{"formula": "Na2In2OSe3", "sg": "C2", "xc": "HISS", "lowest optical phonon at the zone centre (negative if imaginary) [cm⁻¹]": 63.45}
{"formula": "Zr6CuIn", "sg": "Pm-3", "xc": "HSE06 hybrid DFT", "lowest optical phonon at the zone centre (negative if imaginary) [cm⁻¹]": 91.08}
{"formula": "Mg3GeN", "sg": "Pm-3m", "xc": "DFT (PBEsol)", "lowest optical phonon at the zone centre (negative if imaginary) [cm⁻¹]": 162.1}
{"formula": "Lu2CuAu", "sg": "Fm-3m", "xc": "HSE06 hybrid DFT", "lowest optical phonon at the zone centre (negative if imaginary) [cm⁻¹]": 60.88}
{"formula": "ordered Cd0.25Zn0.75Se0.25Te0.75", "sg": "Amm2", "xc": "PBEsol+D3(BJ)", "lowest optical phonon at the zone centre (negative if imaginary) [cm⁻¹]": 34.90}
{"formula": "ordered In0.5Ga0.25Al0.25As0.75P0.25", "sg": "Cm", "case": "(001) plane strained biaxially by +2%, remaining dimensions unchanged", "xc": "MACE-MPA-0+D3(BJ) (machine-learned potential)", "lowest optical phonon at the zone centre (negative if imaginary) [cm⁻¹]": 55.04}
{"formula": "CoPdCu2N", "sg": "P4/mmm", "case": "-4.5% (001) biaxial strain", "xc": "PET-OMat-S (machine-learned potential)", "lowest optical phonon at the zone centre (negative if imaginary) [cm⁻¹]": 137.3}
{"formula": "MoAl3", "sg": "P63/mmc", "xc": "HSE06 hybrid DFT", "lowest optical phonon at the zone centre (negative if imaginary) [cm⁻¹]": -219.1}
{"formula": "MgTlF3 fluoroperovskite", "case": "P = 4 GPa", "xc": "r2SCAN meta-GGA", "lowest optical phonon at the zone centre (negative if imaginary) [cm⁻¹]": 112.8, "mean electronic relative permittivity": 3.134, "long-wavelength refractive index (mean over directions)": 1.770, "birefringence (extraordinary less ordinary index)": 0.000}
{"formula": "Sc3Cu3SiGe2", "sg": "P-62m", "xc": "HSE06 hybrid DFT", "lowest optical phonon at the zone centre (negative if imaginary) [cm⁻¹]": 115.2}
{"formula": "Hf3Ni2Ga", "sg": "P4/mmm", "xc": "DFT (PBEsol)", "lowest optical phonon at the zone centre (negative if imaginary) [cm⁻¹]": 52.39}
{"formula": "alpha-krypton difluoride", "case": "P = 4 GPa", "xc": "r2SCAN+D3(BJ)", "lowest optical phonon at the zone centre (negative if imaginary) [cm⁻¹]": 191.3}
{"formula": "ScTiSnN", "sg": "P-6m2", "xc": "DFT (PBEsol)", "lowest optical phonon at the zone centre (negative if imaginary) [cm⁻¹]": 67.22, "resistivity from phonons at 300 K (in the basal plane) [μΩ cm]": 16.72, "resistivity from phonons at 300 K (along c) [μΩ cm]": 157.7, "electron-phonon coupling constant λ": 0.400, "electrons' mean free path at 300 K [nm]": 6.191}
{"formula": "V2Nb5", "sg": "R-3m", "xc": "MACE-MPA-0 (machine-learned potential)", "lowest optical phonon at the zone centre (negative if imaginary) [cm⁻¹]": 107.4}
{"formula": "CaCu2Sn2", "sg": "C2/m", "case": "-0.5% axial strain in the [001] direction", "xc": "HSE06 hybrid DFT", "lowest optical phonon at the zone centre (negative if imaginary) [cm⁻¹]": 96.91}
{"formula": "Zr6InSi", "sg": "Pm-3", "xc": "DFT (PBEsol)", "lowest optical phonon at the zone centre (negative if imaginary) [cm⁻¹]": 95.52}
{"formula": "Zn2ScGa3O8", "sg": "R-3m", "case": "keeping the Zn2AlGa3O8 lattice", "xc": "r2SCAN meta-GGA", "lowest optical phonon at the zone centre (negative if imaginary) [cm⁻¹]": 117.5, "mean electronic relative permittivity": 3.882, "long-wavelength refractive index (mean over directions)": 1.970, "birefringence (extraordinary less ordinary index)": 0.013}
{"formula": "antimony(III) oxyfluoride (SbOF)", "sg": "Pna21", "xc": "r2SCAN+D3(BJ)", "lowest optical phonon at the zone centre (negative if imaginary) [cm⁻¹]": 47.12}
{"formula": "BeZn2S3", "sg": "Imm2", "case": "at 9 GPa", "xc": "r2SCAN meta-GGA", "lowest optical phonon at the zone centre (negative if imaginary) [cm⁻¹]": 88.20, "mean electronic relative permittivity": 5.398, "long-wavelength refractive index (mean over directions)": 2.323}
{"formula": "BaPdPbSi2", "sg": "I4mm", "case": "keeping the BaPdGeSi2 lattice", "xc": "DFT (PBEsol)", "lowest optical phonon at the zone centre (negative if imaginary) [cm⁻¹]": 59.64}
{"formula": "In5N2AsSb2", "sg": "Cm", "xc": "r2SCAN meta-GGA", "lowest optical phonon at the zone centre (negative if imaginary) [cm⁻¹]": 39.83}
{"formula": "Pd4AuCu", "sg": "P4/mmm", "xc": "PET-MAD-S 1.6 (machine-learned potential)", "lowest optical phonon at the zone centre (negative if imaginary) [cm⁻¹]": 62.54}
{"formula": "ordered Ge1.5Si1.5C", "sg": "Pmm2", "case": "P = 1.5 GPa", "xc": "r2SCAN meta-GGA", "lowest optical phonon at the zone centre (negative if imaginary) [cm⁻¹]": 94.99}
{"formula": "Cu2CdVS2Se2", "sg": "Fmm2", "xc": "DFT (PBEsol)", "lowest optical phonon at the zone centre (negative if imaginary) [cm⁻¹]": 50.46}
{"formula": "CaAg3Ga2", "sg": "Cmmm", "case": "+2% (001) biaxial strain", "xc": "DFT (PBEsol)", "lowest optical phonon at the zone centre (negative if imaginary) [cm⁻¹]": 47.88}
{"formula": "TaVMoRh", "sg": "F-43m", "xc": "DFT (PBEsol)", "lowest optical phonon at the zone centre (negative if imaginary) [cm⁻¹]": 158.9, "electron-phonon coupling constant λ": 0.814, "electrons' mean free path at 300 K [nm]": 2.091}
{"formula": "Zr2NbCo2", "sg": "Immm", "case": "(001) plane strained biaxially by +3.6%, remaining dimensions unchanged", "xc": "r2SCAN meta-GGA", "lowest optical phonon at the zone centre (negative if imaginary) [cm⁻¹]": 118.3}
{"formula": "CAl4Cl6O", "sg": "R3m", "xc": "SevenNet-0+D3(BJ) (machine-learned potential)", "lowest optical phonon at the zone centre (negative if imaginary) [cm⁻¹]": -117.9}
{"formula": "Tl2HgSiSe4", "sg": "I-42m", "xc": "HSE06 hybrid DFT", "lowest optical phonon at the zone centre (negative if imaginary) [cm⁻¹]": 14.02}
{"formula": "CoRh2Pt", "sg": "I-4m2", "xc": "r2SCAN meta-GGA", "lowest optical phonon at the zone centre (negative if imaginary) [cm⁻¹]": 144.0}
{"formula": "MoFe4", "sg": "I4/m", "xc": "DFT (PBEsol)", "lowest optical phonon at the zone centre (negative if imaginary) [cm⁻¹]": 189.0}
{"formula": "SrMg3Ag2", "sg": "P6/mmm", "xc": "DFT (PBEsol)", "lowest optical phonon at the zone centre (negative if imaginary) [cm⁻¹]": 64.57, "resistivity from phonons at 300 K (in the basal plane) [μΩ cm]": 13.65, "resistivity from phonons at 300 K (along c) [μΩ cm]": 7.444, "electron-phonon coupling constant λ": 0.351, "electrons' mean free path at 300 K [nm]": 11.69}